Relaxed structures from a DFT study of these cases:
- MoO2Cl2 adsorbed on a full inhibitor layer of aniline (bound by aniline → C6H6N* + ½ H2; 3.9 per nm²) on bare cubic TaN(100), distorted
- the reaction MoO2Cl2 → MoOCl2* + O* at a full inhibitor layer of aniline (bound by aniline → C6H6N* + ½ H2; 3.9 per nm²) on bare cubic TaN(100), distorted
- the reaction MoO2Cl2 → MoO2Cl* + Cl* at a full inhibitor layer of aniline (bound by aniline → C6H6N* + ½ H2; 3.9 per nm²) on bare cubic TaN(100), distorted
- the reaction [C6H5N]H* + MoO2Cl2 → [C6H5N]MoO2Cl* + HCl at a full inhibitor layer of aniline (bound by aniline → C6H6N* + ½ H2; 3.9 per nm²) on bare cubic TaN(100), distorted
- MoO2Cl2 adsorbed on a full inhibitor layer of aniline (bound by aniline → C6H6N* + ½ H2; 3.9 per nm²), less one molecule per cell, on bare cubic TaN(100), distorted
- the reaction MoO2Cl2 → MoO2Cl* + Cl* at a full inhibitor layer of aniline (bound by aniline → C6H6N* + ½ H2; 3.9 per nm²), less one molecule per cell, on bare cubic TaN(100), distorted

They can include metastable forms and reference structures, such as a clean host or a free molecule. Learned potentials proposed many of the starting structures, and made any amorphous part.

A slab (C30Cl2H30MoN53O2Ta48, net moment 0.1 μB), relaxed in r2SCAN+rVV10 with the first 32 atoms held:
166
Lattice="12.4087 0 0 0 12.4087 0 0 0 22.5" pbc="T T F"
N 0 0 6
N 3.102 0 6
N 6.204 0 6
N 9.306 0 6
Ta 1.551 1.551 6
Ta 4.653 1.551 6
Ta 7.755 1.551 6
Ta 10.858 1.551 6
N 0 3.102 6
N 3.102 3.102 6
N 6.204 3.102 6
N 9.306 3.102 6
Ta 1.551 4.653 6
Ta 4.653 4.653 6
Ta 7.755 4.653 6
Ta 10.858 4.653 6
N 0 6.204 6
N 3.102 6.204 6
N 6.204 6.204 6
N 9.306 6.204 6
Ta 1.551 7.755 6
Ta 4.653 7.755 6
Ta 7.755 7.755 6
Ta 10.858 7.755 6
N 0 9.306 6
N 3.102 9.306 6
N 6.204 9.306 6
N 9.306 9.306 6
Ta 1.551 10.858 6
Ta 4.653 10.858 6
Ta 7.755 10.858 6
Ta 10.858 10.858 6
N 10.843 1.347 8.042
N 4.624 4.854 8.019
N 4.662 11.049 8.038
Ta 2.935 0.013 8.14
Ta 6.355 0.022 8.14
N 7.763 1.724 8.05
Ta 3.251 3.117 8.11
Ta 12.239 3.054 8.144
N 7.792 4.441 8.068
N 1.502 4.521 8.098
N 10.875 4.817 8.069
N 4.648 7.586 8.07
N 10.774 7.572 8.058
N 1.635 7.948 8.053
N 7.742 7.917 8.149
N 1.535 10.674 8.055
N 7.736 10.697 8.076
Ta 0.2 0.029 8.153
N 4.646 1.431 8.188
N 1.566 1.722 8.21
Ta 6.025 3.134 8.155
Ta 6.343 6.169 8.201
Ta 0.138 6.275 8.178
Ta 12.262 9.231 8.153
Ta 6.025 9.32 8.169
N 10.911 11.01 8.157
Ta 9.474 3.082 8.286
Ta 2.971 6.228 8.292
Ta 9.151 6.172 8.259
Ta 3.278 9.323 8.284
Ta 9.434 9.323 8.261
Ta 9.155 12.407 8.275
Ta 1.583 4.763 10.173
Ta 7.76 7.701 10.22
Ta 10.756 10.781 10.221
N 0.03 0.082 10.327
Ta 7.803 1.41 10.281
N 6.195 2.977 10.284
N 0.052 3.13 10.318
N 3.087 3.157 10.301
Ta 4.71 4.635 10.3
Ta 7.701 4.644 10.264
Ta 10.734 4.592 10.276
Ta 1.509 7.761 10.279
Ta 4.666 10.758 10.252
Ta 1.575 10.95 10.265
N 6.162 12.388 10.311
N 3.124 0.042 10.355
Ta 10.866 1.617 10.36
N 12.375 6.143 10.409
Ta 4.557 7.813 10.43
Ta 10.883 7.775 10.371
N 6.249 9.286 10.392
N 12.404 9.376 10.379
Ta 7.852 10.871 10.375
N 9.181 3.073 10.502
N 6.171 6.266 10.458
N 2.996 9.331 10.472
N 9.437 12.395 10.529
N 3.112 6.215 10.565
N 9.292 6.197 10.55
N 9.272 9.24 10.578
Ta 4.515 1.552 10.77
Ta 1.66 1.651 10.775
C 4.878 4.165 12.421
N 7.717 1.225 12.513
N 10.997 4.359 12.505
N 7.314 4.607 12.54
N 1.259 7.878 12.507
N 4.652 10.644 12.478
O 4.906 1.148 12.566
O 1.411 1.913 12.611
C 10.862 1.87 12.559
H 11.993 4.587 12.581
C 11.178 7.638 12.58
C 4.486 8.15 12.615
C 7.765 11.127 12.573
H 2.721 4.187 12.708
H 1.434 8.883 12.673
Cl 1.519 11.107 12.746
H 8.568 1.693 12.841
H 6.912 1.779 12.822
H 7.396 5.595 12.794
H 5.503 11.114 12.799
H 3.887 11.251 12.785
H 10.917 12.157 12.943
H 8.092 4.147 13.015
H 10.546 5.13 13.006
H 2.048 7.415 12.966
H 9.081 7.437 12.995
H 7.797 9.014 12.956
C 3.655 3.756 13.11
C 6.046 4.117 13.134
H 4.267 6.071 13.071
C 10.799 3.099 13.235
C 0.022 7.544 13.215
C 4.494 9.401 13.241
C 7.639 12.354 13.237
C 10.839 0.737 13.391
Mo 3.182 1.665 13.354
C 10.08 7.38 13.421
C 7.733 9.998 13.412
C 4.303 7.063 13.49
C 3.679 3.427 14.532
C 6.096 3.763 14.52
C 7.434 0.042 14.61
C 10.648 3.196 14.616
C 0.164 7.183 14.554
C 4.325 9.561 14.613
C 10.722 0.806 14.774
C 10.193 7.039 14.765
C 7.578 10.069 14.789
C 4.143 7.193 14.866
H 1.158 7.132 14.989
H 4.323 10.561 15.032
H 7.295 1.018 15.063
H 7.045 3.807 15.05
H 10.613 4.176 15.085
C 4.955 3.449 15.197
H 2.797 3.58 15.155
C 11.455 6.921 15.335
Cl 3.387 0.469 15.401
C 10.596 2.043 15.391
H 9.302 6.861 15.36
C 4.15 8.46 15.436
H 7.549 9.16 15.38
C 7.412 11.307 15.395
H 10.706 12.304 15.36
H 4.008 6.306 15.475
H 4.992 3.247 16.26
H 11.572 6.65 16.377
H 10.483 2.116 16.466
H 4.014 8.597 16.502
H 7.247 11.386 16.463

A slab (C30Cl2H30MoN53O2Ta48), relaxed in r2SCAN+rVV10 with the first 32 atoms held:
166
Lattice="12.4087 0 0 0 12.4087 0 0 0 22.5" pbc="T T F"
N 0 0 6
N 3.102 0 6
N 6.204 0 6
N 9.306 0 6
Ta 1.551 1.551 6
Ta 4.653 1.551 6
Ta 7.755 1.551 6
Ta 10.858 1.551 6
N 0 3.102 6
N 3.102 3.102 6
N 6.204 3.102 6
N 9.306 3.102 6
Ta 1.551 4.653 6
Ta 4.653 4.653 6
Ta 7.755 4.653 6
Ta 10.858 4.653 6
N 0 6.204 6
N 3.102 6.204 6
N 6.204 6.204 6
N 9.306 6.204 6
Ta 1.551 7.755 6
Ta 4.653 7.755 6
Ta 7.755 7.755 6
Ta 10.858 7.755 6
N 0 9.306 6
N 3.102 9.306 6
N 6.204 9.306 6
N 9.306 9.306 6
Ta 1.551 10.858 6
Ta 4.653 10.858 6
Ta 7.755 10.858 6
Ta 10.858 10.858 6
N 7.791 1.749 8.045
N 10.885 4.868 8.046
N 10.873 7.549 8.04
N 7.767 10.69 8.039
N 4.694 11.092 8.037
Ta 0.197 0.022 8.084
N 4.66 1.399 8.09
Ta 9.519 3.134 8.143
Ta 3.28 3.153 8.121
N 1.571 4.514 8.071
N 7.804 4.479 8.054
N 4.639 4.858 8.091
N 4.688 7.601 8.056
N 7.698 7.931 8.074
N 1.591 7.952 8.06
Ta 9.475 9.268 8.135
Ta 12.237 9.272 8.14
N 1.548 10.686 8.094
N 10.873 10.984 8.145
Ta 2.919 0.003 8.161
Ta 9.194 0.007 8.163
N 10.884 1.409 8.157
N 1.591 1.744 8.192
Ta 12.265 3.121 8.213
Ta 6.069 3.157 8.227
Ta 2.966 6.242 8.215
Ta 6.341 6.168 8.249
Ta 9.159 6.228 8.223
Ta 3.287 9.332 8.187
Ta 6.021 9.35 8.213
Ta 6.411 0.013 8.263
Ta 0.176 6.234 8.279
Ta 4.722 1.656 10.161
Ta 7.792 7.751 10.157
Ta 7.751 1.48 10.257
N 3.147 3.144 10.347
N 9.307 3.1 10.336
Ta 10.919 4.57 10.267
Ta 7.737 4.723 10.261
Ta 1.626 4.786 10.31
Ta 10.879 7.744 10.326
Ta 1.457 7.753 10.266
N 0.003 9.39 10.282
Ta 4.607 10.865 10.254
Ta 7.7 10.938 10.35
N 12.365 12.324 10.262
N 9.356 0.019 10.406
N 3.144 0.12 10.372
N 0.078 3.143 10.419
N 6.354 3.051 10.434
Ta 4.862 4.615 10.424
N 3.185 6.247 10.421
Ta 4.606 7.891 10.393
N 3.023 9.321 10.406
N 6.247 9.334 10.438
N 9.26 9.315 10.406
Ta 1.656 10.889 10.426
N 6.096 0.03 10.48
Ta 1.485 1.557 10.464
N 9.335 6.196 10.472
N 12.361 6.189 10.466
N 6.196 6.329 10.502
Ta 10.943 1.54 10.592
Ta 10.745 10.781 10.591
O 1.458 11.06 12.278
Mo 12.369 0.14 12.352
O 11.079 10.881 12.367
N 7.734 1.28 12.505
N 11.093 4.434 12.504
N 7.623 4.975 12.512
C 11.099 7.735 12.532
N 1.171 8.042 12.496
N 4.446 10.764 12.482
C 7.624 11.187 12.546
C 5.301 4.135 12.599
H 12.064 4.796 12.608
H 7.487 5.984 12.592
C 4.45 8.258 12.584
H 1.34 9.053 12.615
C 10.847 1.935 12.704
H 3.644 11.357 12.72
H 8.656 1.654 12.768
Cl 1.672 4.951 12.77
H 5.286 11.228 12.84
Cl 1.746 1.621 12.934
H 7.061 1.952 12.88
H 8.994 7.522 12.898
H 7.517 9.07 12.903
H 3.412 3.218 12.955
H 8.505 4.778 12.979
H 10.55 5.167 12.97
H 4.408 6.154 13.021
H 1.936 7.569 12.982
C 7.57 0.005 13.224
C 6.541 4.317 13.235
C 12.331 7.746 13.203
C 4.288 9.5 13.216
C 11.075 3.209 13.31
H 10.025 0.004 13.414
C 4.383 3.406 13.372
C 4.324 7.148 13.439
C 9.983 7.509 13.355
C 7.524 10.052 13.37
C 10.656 0.849 13.66
C 6.818 3.905 14.535
C 7.424 0.093 14.606
C 0.031 7.508 14.571
C 3.983 9.627 14.568
C 4.636 2.95 14.664
C 11.336 3.359 14.654
C 10.061 7.271 14.723
C 7.386 10.113 14.75
C 4.047 7.249 14.799
C 10.992 1.012 15.03
H 7.795 4.109 14.968
H 11.545 4.351 15.045
H 1.013 7.513 15.034
H 3.855 10.618 14.993
H 7.4 1.07 15.078
H 3.868 2.394 15.191
C 5.856 3.219 15.267
H 9.158 7.106 15.303
C 11.308 7.259 15.336
H 7.297 9.199 15.328
H 3.955 6.345 15.394
C 3.861 8.501 15.371
C 7.329 11.351 15.376
C 11.366 2.243 15.512
H 10.877 0.166 15.7
H 6.067 2.895 16.279
H 11.401 7.07 16.399
H 3.626 8.607 16.424
H 7.213 11.424 16.451
H 11.625 2.376 16.555
